Calculated properties

RbAgTe in P63/mmc / HSE06 hybrid DFT / V/N 35.2 Å^3/atom